1. In2Ga2SSe3 (Cm), sheet, 2 layers: PBE+D3(BJ) electron effective mass 0.15 m0
2. WO2, (100) film, ~10 Å thick, outermost O replaced by S: DFT-PBE electronic density of states near the Fermi level (within about 0.2 eV) 0.341 states/eV per atom
3. CdSnAs2 (R-3m), (11-20) surface, 8.0 Å film: DFT-PBEsol mean NN distance 2.709 angstrom, extent of the slab's atomic coordinates along the surface normal 6.047 angstrom, shortest interatomic distance 2.688 angstrom
4. TiWSi4 (110) (F222), film 6.1 angstroms in thickness: rev-vdW-DF2 (remark: doubtful: it includes the strain energy of another functional's geometry) E_surf 2.61 J m-2
5. HfZrSn2Se8, sheet: DFT (LDA) (remark: doubtful: it includes the strain energy of another functional's geometry) ΔE_mix vs. isostructural 2D ZrSnSe4 and 2D HfSnSe4 0.066 meV per atom
6. chalcopyrite MgSiAs2 (I-42d), (110) surface, 10.5 Å film: DFT (LDA) electron affinity 4.47 eV
7. MnP-type PtSi: LAK electronic density of states near the Fermi level (within about 0.4 eV) 0.245 states/eV per atom
8. Sb2Te3 (R-3m), sheet, 1L nanosheet: PBE+D3(BJ) electron affinity 4.12 eV
9. B2 CsI (110), film 9.9 angstroms in thickness: DFT-PBE VBM depth below vacuum 4.90 eV; vs measured: CsI (Pm-3m): ionisation energy = 6.45 eV (photoelectric threshold)
10. GeP (C2/m), sheet, 1 layer: HSE06@PBE electron affinity 3.61 eV
11. ordered MoTe0.75S1.25 (P1): r2SCAN+D3(BJ) calculated largest energy gap near the Fermi level 0.691 eV, calculated electronic gap between occupied and empty levels 0.691 eV
12. ordered Mg0.75Cd0.25F2 (Pmmm), neutral vacant fluorine site (Va_F) (site 2 of 4), supercell size: 36 atoms: DFT-PBEsol (remark: doubtful) total spin magnetic moment of the cell 0.332 μB, maximum local spin moment 0.049 μB
13. BaSr2Co3O6 (C2): rigid-ion Morse (force field) speed of sound (shear waves, polycrystal) 2.206 km s⁻¹, θ_D^el 292.5 K
14. ZrTaNb2N4 (P-6m2), neutral zirconium on the niobium site (Zr_Nb), 32-atom host supercell, chemical potentials taken from the elemental phases: DFT-PBEsol E_f -1.08 eV
15. rock-salt NbC (Fm-3m), (001) surface, 8.9 Å film: DFT-PBEsol mean NN distance 2.130 angstrom, extent of the slab's atomic coordinates along the surface normal 6.742 angstrom, shortest interatomic distance 2.037 angstrom
16. PbGe (11-20) (R-3m), film 6.9 angstroms in thickness: DFT-PBE (remark: doubtful) electronic density of states near the Fermi level (within about 0.2 eV) 0.363 states/eV per atom
17. MnFe3 (010) (Cmmm), film 7.9 angstroms in thickness: DFT-PBEsol (remark: doubtful) electronic density of states near the Fermi level (within about 0.2 eV) 1.099 states/eV per atom, spin polarisation in the vicinity of the Fermi level -2.20 %, maximum local spin moment 2.501 μB
18. ordered GeS0.5Se1.5, neutral vacant selenium site (Va_Se) (site 1 of 3) in a sheet, supercell size: 36 atoms: PBE+D3 (remark: doubtful) work function 5.15 eV
19. SrB6 (Pm-3m), neutral vacant strontium site (Va_Sr), 56-atom cell, B-rich growth conditions: PET-OMat-S+D3(BJ) (machine-learned potential) E_f 2.17 eV
20. TaSSe (P21/m), sheet, 5 layers: PBE+D3(BJ) electronic density of states near the Fermi level (within about 0.2 eV) 0.478 states/eV per atom
21. Nb2TiVO8 (Cm): DFT-HSE06 maximum local spin moment 1.366 μB
22. Te (P3121), substitutional iodine impurity (I_Te), 1 out of 27: SevenNet-l3i5 (machine-learned potential) substitutional energy -0.15 eV
23. ordered Sn0.5Ge0.5 (11-20) (P63/mmc), film 8.2 angstroms in thickness: DFT-r2SCAN work function 4.53 eV
24. ordered PtGe0.5Si0.5 (Pmc21), antimony dopant on a silicon site (Sb_Si), ε_biaxial = +1%, strain plane (001) in the ordered-cell basis, Sb doping level 25%: DFT-PBEsol lattice parameter a 3.688 angstrom, unit-cell edge length b 6.091 angstrom, unit-cell edge length c 5.799 angstrom, average bond length at the dopant site (8 nearest neighbors) 2.811 angstrom, relative change in volume per atom 3.390 %
25. MgCdHg3S5 (100) (Imm2), film 6.2 angstroms in thickness: DFT-PBE (remark: doubtful: it includes the strain energy of another functional's geometry) E_surf 0.31 J m-2
26. Se (P3121), neutral C interstitial, 27-atom cell: PBE+D3(BJ) displacement d_max of the most displaced host atom 1.077 angstrom
27. antifluorite Na2Te (111), film 16.4 angstroms in thickness: DFT (LDA) VBM depth below vacuum 4.31 eV
28. ferroelectric SnPS3, neutral vacant tin site (Va_Sn) (9-fold site), 40-atom host supercell, chemical potentials taken from the elemental phases: DFT (LDA) (remark: doubtful: it includes the strain energy of another functional's geometry) E_f 2.56 eV
29. MgSnAs2, (11-20) film, ca. 9 Å thick, in the ordered crystal's own setting, outermost As sites occupied by P: DFT-PBE calculated electronic band gap 0.62 eV
30. Janus SnSSe, sheet, N = 2 layers: revTPSS (remark: doubtful) VBM depth below vacuum 5.96 eV
31. GaAl2As2P (P3m1), (11-20) surface, 4.0 Å film: DFT-r2SCAN E_surf 0.68 J m-2
32. BiSbSeTe2 (P2/m), sheet, 1 layer: PBE+D3 (remark: doubtful: it includes the strain energy of another functional's geometry) ΔE_f -0.18 eV per atom